Task: estimate the DFT (r2SCAN) result for the (110) facet of TaW4Ir5 (space group P4/mmm) (slab thickness = 3.9 Å).
Answer: density of states within about 0.2 eV of the Fermi energy 0.871 states/eV per atom

Task: estimate the HSE06+D3(BJ) result for Br on the Se site (Br_Se) (site 2 of 2) in W2SSe2Te (space group P3m1) (1 of 8 replaced) (remark: doubtful: it includes the strain energy of another functional's geometry).
Answer: substitution energy 1.83 eV

Q: What does DFT-PBEsol give for C on the S site (C_S) in Zr3N2S (space group P6_3/mmc) (1 of 6 replaced)?
A: The density of states within about 0.4 eV of the Fermi energy is 0.352 states/eV per atom.

Task: estimate the HSE06+D3 result for a sheet of CdI2 (space group P-3m1) (2 layers).
Answer: E_vac − E_CBM 3.62 eV

Task: estimate the rVV10 result for a sheet of CdI2-type SiS2 (space group P-3m1) (1 layer).
Answer: energy of cleavage 0.36 J m-2

Q: What does DFT (r2SCAN) give for neutral antisite Hf on the Zn sublattice (Hf_Zn) in HfPt9Zn2 (space group P4/mmm) (relative to the pure elements, supercell of 24 atoms)?
A: The defect formation energy is -3.16 eV.

Task: estimate the DFT-PBEsol result for a (11-20) slab of IrCo2Ni (t ≈ 8 Å, outermost Co atoms replaced with Ru).
Answer: density of states within about 0.2 eV of the Fermi energy 1.454 states/eV per atom, spin polarisation near the Fermi level -22.43 % and highest spin magnetic moment among all atomic sites 1.663 μ_B

Task: estimate the MACE-MPA-0 (machine-learned potential) result for a neutral native Si interstitial (Si_i) in Y8SiTe3Se3 (space group R-3m) (relative to the pure elements, supercell of 30 atoms).
Answer: defect formation energy -2.35 eV

Task: estimate the rev-vdW-DF2 result for Ge on the Al site (Ge_Al) (next to 6 Rh and 2 Ru) in RuRh5Al6 (space group Immm) (1 of 12 replaced) (remark: doubtful).
Answer: density of states within about 0.4 eV of the Fermi energy 0.265 states/eV per atom

Task: estimate the hybrid DFT (HSE06) result for Cd on the Al site (Cd_Al) (site 6 of 7) in GaAl7P3As5 (space group Pm) (1 of 14 replaced).
Answer: computed max. energy gap near EF 1.650 eV and computed highest occupied to lowest unoccupied eigenvalue gap 0.000 eV

Task: estimate the rVV10+SOC result for the (110) facet of CoPt2Ni (space group P4/mmm) (slab thickness = 3.8 Å) (remark: doubtful: it includes the strain energy of another functional's geometry).
Answer: surface energy σ 2.21 J m-2

Q: What does r²SCAN+rVV10 give for Pb on the In site (Pb_In) (site 1 of 2) in Cu15In4 (space group P4/mmm) (12.5% Pb substitution) (remark: doubtful)?
A: The density of states within about 0.4 eV of the Fermi energy is 0.324 states/eV per atom.